First-principles data

Compound & Space group & System & measured & Method & Calculated direct band gap [eV] \\
\hline
C$_{18}$H$_{8}$B$_{2}$N$_{4}$O$_{4}$ & P$\bar{1}$ & under an applied pressure of 2 GPa & - & HSE06+D3(BJ) & 1.514 \\
chalcopyrite CuGaS$_{2}$ & - & - & band gap = 2.43 eV (chalcopyrite, direct) & SCAN & 1.128 \\